Within DFT-LDA, Ni4NbGe3 (Pm) is found to have a density of 8.896 g/cm³, a mean distance to the closest neighbouring atom of 2.354 angstrom, a lattice constant a of 4.897 angstrom, a b of 3.915 angstrom, a unit-cell edge length c of 5.362 angstrom and an interaxial angle β in the conventional cell of 97.87 deg.